DFT results

[LDA] LaAgAl₃ (space group I4mm): theoretical electronic band gap = 0.0 eV
[r2SCAN] GaAl5P6 (space group Pmm2): theoretical minimum direct energy gap = 1.897 eV
[PBEsol] La2TiRuO6 (space group P4/mmm): B0 = 206 GPa
[PBEsol] InGa3AlP5 (space group R3m), +1.5% biaxial strain in the (0001) plane (remark: doubtful): average ε∞ = 10.43, directionally averaged long-wavelength refractive index = 3.230
[WC] TiZrO₄ (space group P4̄m2) (remark: doubtful: it includes the strain energy of another functional's geometry): heat of formation = -3.2 eV atom⁻¹; vs expt.: TiZrO4 (Pbcn): formation enthalpy = -2024.1 kJ/mol (298 K)
[r2SCAN] Ga₃Al₃P₄As₂ (space group Pmm2): heat of formation = -0.6 eV atom⁻¹
[MACE-MPA-0 (machine-learned potential)] MgGeZn₂O₄ (space group P3m1), on the lattice of MgCdZn2O4 (remark: without LO-TO splitting): highest optical phonon frequency at Γ = 526 cm-1
[LDA] Sc₆GaC₂Bi (space group P4/mmm): heat of formation = -0.8 eV atom⁻¹
[PBEsol] ZrIr2 (space group Fd-3m): lowest zone-center optical phonon frequency (negative if imaginary) = -81.88 cm-1
[LDA] SrZn₂Sb₂ (space group P3̄m1): electronic DOS in a window of about ±0.2 eV centered on the Fermi energy = 0.044 states/eV per atom
[EAM (force field)] TaMo₃ (space group Pm3̄m) (remark: without LO-TO splitting): highest optical phonon frequency at Γ = 200 cm-1
[PBE] ZrNbC₂ (space group R3̄m), on the lattice of VNbC2: mean nearest-neighbour distance = 2.151 angstrom, average Zr-site bond length (6 nearest neighbors) = 2.197 angstrom
[r2SCAN] PbIn2ZrO6 (space group R32): directionally averaged hole effective mass (harmonic mean) = 2.045 m₀
[PBEsol] IrCo5 (space group Cmmm), -1% uniaxial strain along [100]: total magnetic moment per atom = 1.3 Bohr magnetons per atom
[PBEsol] Co₃Al₂GeO₈ (space group Imm2), -2.25% uniaxial strain along [100], other dimensions held: mean nearest-neighbour distance = 1.857 angstrom, shortest Ge–X distance (X in the first shell) = 1.815 angstrom, d_max from Ge to its first coordination shell = 1.835 angstrom
[PBEsol] W4Ag (space group Fmmm), +2.4% biaxial strain in the (001) plane: electronic DOS in a window of about ±0.2 eV centered on the Fermi energy = 0.583 states/eV per atom